Simulation summary

1. NbW3 (Fm-3m): r2SCAN E$_{form}$ -0.06 eV/atom
2. AgHg2BSe4 (I-4): r²SCAN+rVV10 E$_{form}$ -0.16 eV/atom
3. LaBiO$_4$ (P2$_1$/c): r²SCAN+rVV10 E$_{form}$ -2.18 eV/atom
4. DyNiSn (Pnma): r2SCAN E$_{form}$ -0.71 eV/atom
5. BaCuTe$_2$ (P4/nmm): r²SCANh E$_{form}$ -1.12 eV/atom
6. Mo$_2$Ir$_2$PtB$_5$ (Imm2): r2SCAN E$_{form}$ -0.38 eV/atom
7. HgNb$_2$O$_6$ (Pbcn): r2SCAN E$_{form}$ -2.34 eV/atom
8. Ti$_4$V$_3$ (P2$_1$/m): r2SCAN E$_{form}$ 0.00 eV/atom
9. Zr$_6$O (P-31c): r2SCAN E$_{form}$ -0.88 eV/atom
10. WRh$_7$ (C2/m): r2SCAN E$_{form}$ -0.11 eV/atom
11. WReB (Fmmm): r2SCAN E$_{form}$ -0.24 eV/atom
12. Pb$_7$CuTi$_8$O$_{24}$ (P4mm): r2SCAN E$_{form}$ -2.50 eV/atom
13. La$_2$BiMn$_6$Rh$_7$O$_{24}$ (R-3): HSE06 E$_{form}$ -1.62 eV/atom
14. CaCu$_2$O$_2$ (I4$_1$/amd): r²SCAN+U+rVV10 E$_{form}$ -1.63 eV/atom
15. ScZr3Sb2 (P4mm): r2SCAN E$_{form}$ -0.78 eV/atom
16. LiCu2PS4 (Pmn21): r2SCAN E$_{form}$ -0.61 eV/atom